{"compound": "Pb₂MoWO₈", "space_group": "I4̄, no. 82", "method": "LDA", "highest Γ-point phonon frequency of the simulation cell [cm^-1]": 909.8}